DFT results

AuAl₅Si₄ (#63) / r2SCAN / E_f: -0.02 eV/atom
Li₇Mn₄Te₈ (#156) / r2SCAN / E_f: -0.82 eV/atom
VMoP2 (P-6m2) / r2SCAN / E_f: -0.79 eV/atom
MgCr6Sn (Cmcm) / r2SCAN / E_f: 0.01 eV/atom
Sr3YFeN4 (P21/c) / r2SCAN / E_f: -0.98 eV/atom
CaBiFeO₄ (#19) / r2SCAN+U / E_f: -2.03 eV/atom
scheelite-type ScVO4 (I41/a) / r2SCAN / E_f: -3.11 eV/atom
FeScO₃ (#62) / r2SCAN / E_f: -2.72 eV/atom